Computed values

r2SCAN meta-GGA gives AgAu2InMg2Y3 (space group Amm2, orthorhombic) a density of states at the Fermi energy of 0.63 per eV per atom.

r2SCAN meta-GGA gives Au2IrY8 (space group C2/m, monoclinic) a density of states at the Fermi energy including spin-orbit interaction of 0.56 per eV per atom.

r2SCAN meta-GGA gives Ba2IrZn (space group Amm2) a density of states at the Fermi energy of 0.62 per eV per atom.

r²SCAN+rVV10 predicts that RbNaBr2 (space group R-3m) has a shortest Na–Br distance of 3.02 Å and a shortest Rb–Br distance of 3.36 Å.

r2SCAN meta-GGA predicts that MgN2Zn2 (space group P-3m1, trigonal) has a per-atom electron population of the occupied Zn(3d) states of 10, an occupied Zn 3d band center relative to the valence band maximum of -6.57 eV, a per-atom electron population of the occupied N(2p) states of 4.9 and an occupied N 2p band center relative to the valence band maximum of -3.06 eV.

r2SCAN meta-GGA predicts that Ba5Ge2Sb (space group I4/mcm) has a bulk modulus B of 28 GPa.

r²SCAN+rVV10 gives GeIn4PoSb2 (space group I-42m, tetragonal) a ΔEf of -0.16 eV per atom.

r²SCAN+rVV10 predicts that Br5KTc (space group P-1, triclinic) has a ΔE to next VB (same spin) of 0.03 eV.

r2SCAN meta-GGA gives Ni8RhS8 (space group Fm-3m, cubic) a Js of 0.17 T and a spin polarization at EF of 55 %.

r2SCAN meta-GGA gives BaIn3Mg (space group I-4m2, tetragonal) a modulus of elasticity in shear of 27.8 GPa, a modulus of elasticity in tension of 67.5 GPa, a Poisson ratio (ν) of 0.22, a crystallographic density Dx of 5.70 g/cm³, a bulk modulus of elasticity of 39.7 GPa and a universal anisotropy factor AU of 0.09.

r2SCAN meta-GGA predicts that Cd8Ge4Sr3 (space group I4/mmm, tetragonal) has a Sr-4d N(EF) per eV per Sr atom of 0.25, a Cd-4d N(EF) per eV per Cd atom of 0.008, a Ge-4s N(EF) per eV per Ge atom of 0.020 and a Ge-4p N(EF) per eV per Ge atom of 0.32.

r2SCAN meta-GGA gives Au2Ir2La5 (space group Cmce, orthorhombic) a calculated band-gap energy (incl. SOC) of 0.00 eV.